LiNbF6 (space group R-3) was studied in DFT-PBEsol, where its calculated largest eigenvalue gap in the neighborhood of the Fermi level equals 5.429 eV and its calculated energy of the lowest unoccupied state relative to the highest occupied state equals 5.429 eV. Within DFT-PBEsol, tetragonal Ta₁₂Os₃Ru intermetallic (space group I4/mmm) is found to have a calculated E_gap of 0.00 eV. Within DFT-PBEsol, the (100) surface of CoGaGe (space group P4/nmm) (3.9 Å film) (remark: doubtful) is found to have a maximum atom-resolved spin moment of 0.000 μ_B. A (110) slab of monoclinic rubidium thallium sulfide (RbTlS) (space group C2/m) (8.4 Å thick) was studied in DFT (LDA) (remark: doubtful: it includes the strain energy of another functional's geometry), where its surface energy γ equals 0.34 J m⁻². A (100) slab of monoclinic V₅Pd intermetallic (space group C2/m) (4.4 Å thick) was studied in DFT-r2SCAN (remark: doubtful), where its calculated E_gap equals 0.00 eV. Within MACE-MPA-0 (machine-learned potential), a (010) slab of monoclinic tin sulfide (Sn₅S₆) (space group C2/m) (11.2 Å thick) is found to have a surface energy γ of 0.40 J m⁻². Within DFT-PBEsol, a (010) slab of monoclinic CoCu₂Al₄ intermetallic (space group Cm) (6.9 Å thick) is found to have a calculated E_gap of 0.00 eV. Within DFT-PBEsol, tetragonal VCo₂Pt intermetallic (space group P4/mmm) is found to have a mean density of states in a window of roughly ±0.4 eV centred on EF of 0.924 states/eV per atom, a spin polarization near EF of -20.44 % and a maximum atom-resolved spin moment of 0.622 μ_B.